Calculated properties

| Crystal | System | Theory | Remark | Initial-state O 1s core-level binding energy shift relative to the O average in the defect-free film [eV] | O 1s binding energy shift in the initial-state approximation, relative to the same atom without the defect [eV] |
|---|---|---|---|---|---|
| amorphous InGaZnO4 (cooled at 270 K/ps) | O atom (bonded to 2 In and 2 Zn; 3.69 Å from the defect) at interstitial H (charge +1; as a hydroxyl; nearest metals Zn at 2.5 Å, Ga at 2.6 Å, In at 2.6 Å, Zn at 2.9 Å and In at 3.1 Å) | r2SCAN | not checked against measurements; a learned potential made the glass; without the cell's charged background, about 0.2 eV higher per unit of positive charge; with the core hole its sign may differ | 0.28 | 0.20 |